| Formula | Functional | Remark | E_th (thermochemical, 0 K) [eV] |
|---|---|---|---|
| process GaI(g) + e⁻ → Ga⁺(g) + I(g) + 2e⁻ | r2SCAN-D4//ωB97X-D3(BJ) | not checked against measurements | 9.68 |
| the gas-phase dissociative electron attachment e⁻ + Mo(NMe2) → Mo⁻ + NMe2 | CCSD(T)//ωB97X-D3(BJ) | not checked against measurements | 1.54 |